Computed values

r²SCAN+rVV10 gives the (100) surface plane of orthorhombic Ir-Co compound IrCo (No. 62) (film 9.1 angstroms in thickness) a density of states within about 0.2 eV of the Fermi energy of 1.190 states/eV per atom, a spin polarisation of the electronic states near the Fermi level of 6.35 % and a largest local magnetic moment (spin contribution) of 2.076 μB.
DFT-LDA gives the (010) surface of IrAl3 (Pnma) (11.5 Å film) a density of states within about 0.2 eV of the Fermi energy of 0.341 states/eV per atom.
DFT (r2SCAN) gives the (110) surface plane of monoclinic Ti-Cu-Al compound Ti3Cu2Al4 (No. 12) (film 11.2 angstroms in thickness) a density of states within about 0.2 eV of the Fermi energy of 0.683 states/eV per atom.
hybrid DFT (HSE06) gives the (10-11) surface plane of rhombohedral Ca-Pt compound Ca4Pt3 (No. 166) (film 12.4 angstroms in thickness) a density of states within about 0.2 eV of the Fermi energy of 0.374 states/eV per atom.
r²SCAN+SOC gives the (100) surface plane of monoclinic Pt-Au-Zn compound Pt2AuZn6 (No. 12) (film 8.1 angstroms in thickness) a density of states within about 0.2 eV of the Fermi energy of 0.336 states/eV per atom.
DFT (PBEsol) gives the (100) surface plane of tetragonal titanium cobalt germanide (TiCo4Ge6) (No. 121) (film 9.1 angstroms in thickness) a density of states within about 0.2 eV of the Fermi energy of 0.743 states/eV per atom, a spin polarisation of the electronic states near the Fermi level of -14.29 % and a largest local magnetic moment (spin contribution) of 0.771 μB.
BEEF-vdW predicts that LiMnIrO6 (P312) (remark: doubtful) has a density of states within about 0.2 eV of the Fermi energy of 0.459 states/eV per atom, a spin polarisation of the electronic states near the Fermi level of -73.16 % and a largest local magnetic moment (spin contribution) of 2.364 μB.
TM predicts that the (001) surface plane of monoclinic Au-Ag-In compound Au3Ag2In (No. 10) (film 19.2 angstroms in thickness) has a density of states within about 0.2 eV of the Fermi energy of 0.304 states/eV per atom.
DFT (r2SCAN) predicts that cubic Mg-Pt-In compound MgPtIn (No. 216) has a density of states within about 0.2 eV of the Fermi energy of 0.429 states/eV per atom and an average Fermi velocity of 9.280 10⁵ m/s.
optPBE-vdW gives a (100)-oriented slab of Ag-Zn compound Ag4Zn5 (roughly 8 Å in thickness, corresponding to a {110} face of the cubic parent) a density of states within about 0.2 eV of the Fermi energy of 0.337 states/eV per atom.
DFT (PBEsol) predicts that the (100) surface plane of tetragonal Pd-Au-Ag compound Pd4Au4Ag (No. 139) (film 12.7 angstroms in thickness) has a density of states within about 0.2 eV of the Fermi energy of 0.747 states/eV per atom.
hybrid DFT (HSE06) predicts that the (010) surface plane of orthorhombic palladium copper germanide (Pd6Cu5Ge) (No. 65) (film 18.9 angstroms in thickness) (remark: doubtful) has a density of states within about 0.2 eV of the Fermi energy of 0.229 states/eV per atom.
DFT (r2SCAN) predicts that the (100) surface plane of tetragonal Zr-Ag compound ZrAg2 (No. 139) (film 7.0 angstroms in thickness) has a density of states within about 0.2 eV of the Fermi energy of 0.937 states/eV per atom.
MS-PBEl predicts that monoclinic Fe-Pd-Ni compound FePd2Ni6 (No. 12) has a density of states within about 0.2 eV of the Fermi energy of 0.749 states/eV per atom, a spin polarisation of the electronic states near the Fermi level of -63.49 % and a largest local magnetic moment (spin contribution) of 3.162 μB.
hybrid DFT (HSE06) predicts that the (010) surface of Pt7Cu5 (C2/m) (8.1 Å film) has a density of states within about 0.2 eV of the Fermi energy of 0.752 states/eV per atom.
DFT (r2SCAN) gives the (110) surface plane of cubic rhodium nickel germanide (Rh2NiGe) (No. 225) (film 8.3 angstroms in thickness) a density of states within about 0.2 eV of the Fermi energy of 0.728 states/eV per atom, a spin polarisation of the electronic states near the Fermi level of -46.78 % and a largest local magnetic moment (spin contribution) of 1.087 μB.
BEEF-vdW gives monoclinic TaSn2SSe5 (No. 8) a density of states within about 0.2 eV of the Fermi energy of 0.207 states/eV per atom.
DFT (PBEsol) gives the (110) surface of Ti3RhPt2 (P4/mmm) (8.0 Å film) a density of states within about 0.2 eV of the Fermi energy of 1.359 states/eV per atom.
HISS predicts that the (010) surface plane of monoclinic Ni-Zn compound Ni7Zn3 (No. 12) (film 7.2 angstroms in thickness) (remark: doubtful: the cells may be in different spin or electronic states, so their differences needn't come from the stated change) has a density of states within about 0.2 eV of the Fermi energy of 0.196 states/eV per atom, a spin polarisation of the electronic states near the Fermi level of 8.67 % and a largest local magnetic moment (spin contribution) of 0.975 μB.
DFT (PBEsol) predicts that a (10-11)-oriented slab of Ir-Rh-In compound IrRh2In4 (~8 Å thick, indexed on the ordered crystal's axes, outermost In replaced by Al) has a density of states within about 0.2 eV of the Fermi energy of 0.518 states/eV per atom.
HSE12s predicts that tetragonal Pt-Cu compound PtCu4 (No. 139) has a density of states within about 0.2 eV of the Fermi energy of 0.232 states/eV per atom.
HSEsol predicts that the (110) surface plane of B2 uranium monoarsenide (film 9.8 angstroms in thickness) has a density of states within about 0.2 eV of the Fermi energy of 0.343 states/eV per atom and a spin polarisation of the electronic states near the Fermi level of 45.31 %.
DFT (PBEsol) gives the (100) surface plane of orthorhombic Sc-Co-Zn compound Sc2Co2Zn (No. 71) (film 9.8 angstroms in thickness) a density of states within about 0.2 eV of the Fermi energy of 0.742 states/eV per atom.
hybrid DFT (HSE06) predicts that monoclinic Zr-Pd-Au compound ZrPd6Au2 (No. 12) has a density of states within about 0.2 eV of the Fermi energy of 0.256 states/eV per atom.